First-principles data

aqueous cleavage of the Zn-O bond of Zn(OH)(H2O)2-OSn(OH)3 (a cluster model of an oxide of In, Ga, Zn or Sn, such as IGZO or ITO) by F⁻, microsolvated by 3 extra waters, 1 mol/L etchant, metal binds the entering ligand first by B3LYP-D4/C-PCM (remark: this method missed its lab check; the metal has fewer neighbors than in many solids, so may react far more easily than its film; the metal may hold too few waters; ωB97M-V's barriers on metals are below measured ones; forms with a further bridge, which can be much lower, were left out) -> free energy rise between the two structures that determine the ωB97M-V barrier (25 °C) 38.5 kJ/mol
methylated amorphous SiO₂ as a model for SiOCH, with 2.8 Si–CH₃ nm⁻² and 1.4 OH nm⁻², trihydrido(trimethylamine)aluminium adsorbed, surface cell area 1.45 nm², p = 10 Pa by transition-state theory on r2SCAN+rVV10 (remark: not checked against measurements; one patch of a glass that a learned potential made; the slab may have a lower form) -> log10 of the equilibrium fractional coverage of the molecular (non-dissociated) precursor state at 250 °C, ignoring its reactions -5.7
Σ41 (910)[001] symmetric tilt grain boundary in fcc Rh by r²SCAN -> minimum Rh-Rh internuclear distance 2.31 Å
gaseous AsH2(NEt2), name: (diethylamino)arsine by ωB97M-V without VV10//ωB97X-D3(BJ) (remark: not checked against measurements) -> mean static electronic polarizability ⟨α⟩ 13.7 Å³
[MoF₂(H₂O)₄]+ in water, quartet state, octahedral geometry by ωB97M-V/SMD//B3LYP-D4 with no outer waters -> IAO partial charge of Mo 1.56 e, mean q_IAO per F ligand -0.66 e, average intrinsic atomic orbital (IAO) charge per coordinated water molecule 0.19 e, max q_IAO(H) 0.445 e, Mo spin population 2.80
Ru(0001) surface covered by disordered RuO₂ with 3.8 OH/nm² (Ru native-oxide model), reaction Ru(tmm)(CO)3 → C7H5O3Ru* + H* (by C-H scission; Ru(tmm)(CO)3 = tricarbonyl(trimethylenemethane)ruthenium), supercell area of 1.57 nm² by RPBE//r2SCAN+rVV10 (remark: not checked against measurements; its electronic state is in doubt; one patch of a glass that a learned potential made) -> reaction energy to the adsorbed products, relative to the separated reactants 2.04 eV
isolated Fe⁰–Co⁰ atom pair, unrestricted formalism, lowest electronic state obtained by scalar-relativistic r2SCAN -> expectation value of the S² operator with the atoms 1.2 Å apart 0.76, expectation value of the S² operator with the atoms 1.3 Å apart 3.77, expectation value of the S² operator with the atoms 1.4 Å apart 8.80, expectation value of the S² operator with the atoms 1.5 Å apart 8.81, expectation value of the S² operator with the atoms 1.6 Å apart 8.83, expectation value of the S² operator with the atoms 1.8 Å apart 8.85
monoclinic zirconia, Zr-site Tc, charge-state-specific ground-state geometry by r²SCAN (remark: the supercell may bias an open shell's anisotropy; not checked against measurements) -> slope of the defect formation energy versus biaxial strain in the (001) plane (tensile positive) for charge state 0 86 meV/%, strain coefficient of the formation energy for uniaxial stress along [100], tension positive, charge state q = 0 -1 meV/%